DFT results

crystal & space group & case & theory & remark & directional harmonic mean hole mass ⟨1/mh*⟩⁻¹ [m_e] \\
\hline
ZnGaAlS4 & I-4, No. 82 & at 2 GPa & GLLB-SC & - & 0.559 \\
CSe2 & P4_2/mnm, No. 136 & +0.75% shear strain between [110] and [001] & r2SCAN+D3(BJ) & doubtful & 1.185 \\